Calculations on an In atom (bonded to 5 O; 3.19 Å from the defect) at an O vacancy (charge +2; the missing O was bonded to 4 In; nearest metals In at 2.3 Å, In at 2.3 Å, In at 2.5 Å, In at 3.0 Å and In at 3.2 Å) in indium gallium oxide (amorphous, 3 In per 1 Ga) with LAK on r²SCAN geometries (remark: such values missed their lab check, which had only other elements; a learned potential made the glass; includes a lasting rearrangement of the glass; the sign means little, as η is near 1) yield a nuclear quadrupole interaction constant C_Q(¹¹⁵In) of 198 MHz.
With RPBE//rev-vdW-DF2, we obtain for the reaction MoH2Cp2(g) + 5 N2H4(g) → Mo(s) + 10 HCN(g) + 11 H2(g) (remark: this method missed its lab check, putting depositions too far uphill) an electronic reaction energy ΔE_r of 8.82 eV, a Δ_rG at 200 °C, p_i = 1 bar for every gas of -4.23 eV, a Δ_rG at 300 °C, p_i = 1 bar for every gas of -6.35 eV and a Δ_rG at 400 °C, p_i = 1 bar for every gas of -8.50 eV.
Calculations on a Si-centred dangling bond with mixed Si₂Ge back-bonding in HfO2/SiO2/Si0.75Ge0.25(001) strained to Si (0.4 Å into the Si0.75Ge0.25 from interface 1, the upper (001) face of Si0.75Ge0.25 against SiO2, total charge +1, reaction: Si-H + H in a bond of the channel → bare Si + H2) with r2SCAN meta-GGA (remark: one path at one site in one model; the same calculation in HSE06 missed its lab check) yield a back-reaction barrier, E_b,rev of 0.64 eV.
With HSE06 hybrid DFT, we obtain for P on As's site in zinc-blende AlAs (F-43m) (neutral) a P-Al bond length (4 nearest Al atoms) of 2.40 Å and a longitudinal force constant Φ_L(P–Al) for the 4 Al atoms nearest to P of 5.7 eV/Å².
Calculations on the gas-phase reaction Fe(dmbd)(CO)3 → Fe(CO)3 + dmbd (dmbd: 2,3-dimethylbutadiene) with PBE0-D3(BJ) (remark: not checked against measurements) yield a bond dissociation enthalpy (BDE) at 298 K of 233.7 kJ/mol and a ΔS(298 K, 1 bar) for the reaction of 222 J/(mol K).
With PW6B95-D3(BJ)//ωB97X-D3(BJ), we obtain for the gas-phase protolysis Ru(EtCp)(dmpd) + HI → Ru(EtCp)I + Hdmpd (Hdmpd: 2,4-dimethyl-1,3-pentadiene, dmpd: 2,4-dimethylpentadienyl) (remark: the same calculation in ωB97M-V missed its lab check on transition metals' reaction enthalpies) a Δ_rH(298 K) of 78.7 kJ/mol.
With r²SCAN+rVV10, we obtain for Ta on Mo's site in free-standing monolayer 2H-MoSe2 (remark: such values missed their lab check) an E(0/1−) - E_VBM of 0.45 eV, an E_CBM - E(0/1−) of 1.12 eV and a (0/-1) transition level referenced to vacuum of -5.13 eV.
Calculations on the reaction Hf(OiPr)4 → Hf(OiPr)3* + OiPr* (Hf(OiPr)4 = tetraisopropoxohafnium) at a full inhibitor layer of butanethiol (bound by BuSH → C4H9S* + ½ H2; 6.1 per nm²) on clean Cu(111) surface (1.48 nm² cell, gas at 10 Pa) with transition-state theory on r²SCAN+rVV10 (remark: not checked against measurements; a structure isn't fully relaxed; a surface atom is drawn up, over an unknown barrier; from a constrained structure, not a true saddle; its electronic state is in doubt; the final products' energy is unknown; with estimated vibrations) yield a log10 of the site-normalised net rate (s⁻¹) at 150 °C, parallel reactions not considered of -51.1, a log10 of the site-normalised net rate (s⁻¹) at 250 °C, parallel reactions not considered of -42.1 and a log10 of the site-normalised net rate (s⁻¹) at 350 °C, parallel reactions not considered of -36.0.
Calculations on the etch step HCl(g) → Cl (on 2 Sr) + H (on 1 O) (HCl splitting its H-Cl bond, starting over Sr and O) on pristine SrO-terminated (001) facet of SrTiO3 in its tetragonal phase (1.21 nm² cell) with r²SCAN+rVV10 yield a ZPVE correction to ΔE_rxn (product relative to separated reactants) of 0.15 eV.
Calculations on surface-hydroxylated hexagonal La2O3(0001) with a rearranged, OH-bearing structure, after replacement of 7.5 × 10¹⁴ OH/cm² with Br (1.20 nm² cell) with r²SCAN+rVV10 (remark: a rebuilt layer, which a real surface needn't reach) yield a shift of the vacuum level from the unmodified surface, relative to the potential deep in the slab of 1.62 eV.
Calculations on a neutral Zn atom interacting with a neutral Pd atom in vacuum (lowest electronic state found, head-on collision, by centre-of-mass energy) with scalar-relativistic Hartree-Fock (remark: not checked against measurements) yield a closest-approach distance at 1000 eV of 0.615 Å and a closest-approach distance at 3000 eV of 0.4453 Å.
Calculations on the reaction Cl* + H* → HCl(g) (recombinative desorption) at the two atoms of one dimer (Si-Cl and Si-H) on otherwise clean Si(001)-2×1 with one Ge atom substituted at the nearest equivalent top-layer site that is not bonded to the site (2.36 nm² cell) with rev-vdW-DF2//r²SCAN+rVV10 (remark: not checked against measurements) yield an E_rxn to fully separated products of 2.64 eV.